DFT results

## RuCpEt(CO)2 adsorbed on hydroxylated monoclinic HfO2(-111), with 2.3 terminal OH and 2.3 bridging OH per nm², molecular adsorption, coverage 0.76 nm⁻²
r2SCAN+rVV10 results
shortest O_ads–Hf_surf bond distance: 2.43 Å
largest change in Ru–C bond distance upon adsorption: -0.028 Å
largest change in C–O bond distance upon adsorption: 0.020 Å